Computed values

Task: estimate the HSE06 on r2SCAN geometries result for a Ga atom (bonded to 4 O; 2.85 Å from the defect) at interstitial H (charge -1; as H on metal; nearest metals Ga at 1.6 Å, Zn at 1.8 Å, Ga at 2.9 Å, In at 3.0 Å and Ga at 3.2 Å) in amorphous InGaZnO4 (remark: such values missed their lab check; a learned potential made the glass; usually not the lowest form at this charge).
Answer: ⁷¹Ga quadrupolar coupling constant C_Q -14.7 MHz